Simulation summary

compound  symmetry  theory  remark  result
Ca4ClF3At4  I-42m  mBEEF  -  hole mass (harmonic mean over directions) 0.804 m_e
CaTlO6Br  P312  DFT-LDA  doubtful  hole mass (harmonic mean over directions) 3.486 m_e
triclinic Ag₂CdGeSe₂S₂  #1  DFT (r2SCAN)  -  hole mass (harmonic mean over directions) 0.418 m_e
monoclinic ordered Sr₀.₅Ba₀.₅O₂  #12  AM05  -  hole mass (harmonic mean over directions) 2.960 m_e
Ba2SrO3  P-3m1  DFT (PBEsol)  -  hole mass (harmonic mean over directions) 1.485 m_e; shear modulus (Hill average) 42.63 GPa; Young's modulus (Hill average) 109.0 GPa; elastic constant C11 134.6 GPa; elastic constant C12 52.38 GPa
triclinic CsHgBiBr₃Cl₃  #1  r2SCAN+D4  doubtful  hole mass (harmonic mean over directions) 7.841 m_e
monoclinic Sn₃Ge₃S₂Te₄  #8  optPBE-vdW  -  hole mass (harmonic mean over directions) 0.238 m_e
Li2SiS3  Cc  HSEsol+SOC  doubtful  hole mass (harmonic mean over directions) 1.946 m_e
rhombohedral Ba₂SrSc₄O₉  #166  DFT (PBEsol)  -  hole mass (harmonic mean over directions) 1.201 m_e; shear modulus (Hill average) 67.01 GPa; Young's modulus (Hill average) 171.5 GPa; elastic constant C11 239.4 GPa; elastic constant C12 80.54 GPa; elastic constant C13 63.97 GPa
InAsO4  Cmmm  mBJ  -  hole mass (harmonic mean over directions) 1.924 m_e
orthorhombic YMoN₃  #40  AM05  -  hole mass (harmonic mean over directions) 0.816 m_e
monoclinic Sr₂ZrTiO₆  #6  DFT (r2SCAN)  -  hole mass (harmonic mean over directions) 3.047 m_e; highest zone-centre vibration of the computed cell 833.8 cm⁻¹; energy of mixing from SrTiO3 and SrZrO3 in the P21/m structure 8.553 meV/atom
monoclinic Ga₂Al₄PNAs₄  #8  DFT (r2SCAN)  doubtful  hole mass (harmonic mean over directions) 0.247 m_e
monoclinic BiSbTe₂S  #10  MGGAC  -  hole mass (harmonic mean over directions) 0.196 m_e
monoclinic ordered HfS₀.₅Se₁.₅  #6  r2SCAN+D3(BJ)  -  hole mass (harmonic mean over directions) 0.291 m_e
trigonal MgSnF₆  #149  DFT (PBEsol)  doubtful  hole mass (harmonic mean over directions) 3.963 m_e
tetragonal Cs₂SnF₃Br  #107  DFT-LDA  -  hole mass (harmonic mean over directions) 1.124 m_e
rhombohedral Na₃LuBr₆  #146  DFT (r2SCAN)  -  hole mass (harmonic mean over directions) 1.167 m_e
CsRbAuAs  Ama2  EV93  -  hole mass (harmonic mean over directions) 1.686 m_e
tetragonal NaRbS  #131  DFT (r2SCAN)  -  hole mass (harmonic mean over directions) 2.484 m_e
rhombohedral Bi₂CrAlO₆  #146  r2SCAN+rVV10  -  hole mass (harmonic mean over directions) 1.871 m_e; largest spin moment on one atom 2.522 μB
orthorhombic Cs₂HfSe₃  #63  DFT (r2SCAN)  doubtful  hole mass (harmonic mean over directions) 0.541 m_e
orthorhombic Cu₂ZnSiSe₂Te₂  #42  mTASK  -  hole mass (harmonic mean over directions) 0.342 m_e
CdHg2Zn2S5  R3m  DFT (PBEsol)  -  hole mass (harmonic mean over directions) 0.186 m_e; shear modulus (Hill average) 20.77 GPa; Young's modulus (Hill average) 56.34 GPa; elastic constant C11 89.11 GPa; elastic constant C12 50.62 GPa
orthorhombic CsMg₂Zn₂As₃  #47  DFT (r2SCAN)  -  hole mass (harmonic mean over directions) 0.314 m_e
monoclinic NaInTe₂  #5  TASK  -  hole mass (harmonic mean over directions) 0.530 m_e
CsRb2SbF6  R3  PBEsol+D3  doubtful  hole mass (harmonic mean over directions) 3.617 m_e
monoclinic NaLiCd₃O₄  #8  DFT-LDA  doubtful  hole mass (harmonic mean over directions) 0.581 m_e
MgCd3SeS3  R3m  DFT (PBEsol)  -  hole mass (harmonic mean over directions) 0.366 m_e; highest zone-centre vibration of the computed cell 328.4 cm⁻¹; energy of mixing from MgCd3S4 and MgCd3Se4 in the P-43m structure 4.609 meV/atom; shear modulus (Hill average) 16.87 GPa; Young's modulus (Hill average) 46.10 GPa; Poisson's ratio (Hill average) 0.367
tetragonal ordered MgS₀.₂Te₀.₈  #82  DFT (PBEsol)  -  hole mass (harmonic mean over directions) 0.534 m_e; shear modulus (Hill average) 12.66 GPa; Young's modulus (Hill average) 34.34 GPa; elastic constant C11 53.67 GPa; elastic constant C12 30.87 GPa
RbNaCdSe2  I-4m2  DFT (PBEsol)  -  hole mass (harmonic mean over directions) 0.405 m_e; shear modulus (Hill average) 9.58 GPa; Young's modulus (Hill average) 24.98 GPa; elastic constant C11 49.14 GPa; elastic constant C12 10.77 GPa
tetragonal Cs₅AuBr₄  #139  DFT (r2SCAN)  -  hole mass (harmonic mean over directions) 1.006 m_e